Calculated properties

HSE06 hybrid DFT run on monoclinic hafnium dioxide, sulfur replacing oxygen, threefold O site, neutral, S relaxed off the site finished: distance from S to Hf (the nearest Hf among the neighbors of S and of its starting site) = 2.36 Å, stretching force constant between S and Hf (the nearest Hf among the neighbors of S and of its starting site) = 12.3 eV/Å², distance from S to Hf (the 2nd nearest Hf among the neighbors of S and of its starting site) = 2.37 Å, stretching force constant between S and Hf (the 2nd nearest Hf among the neighbors of S and of its starting site) = 10.9 eV/Å², distance from S to Hf (the 3rd nearest Hf among the neighbors of S and of its starting site) = 2.54 Å, stretching force constant between S and Hf (the 3rd nearest Hf among the neighbors of S and of its starting site) = 5.1 eV/Å²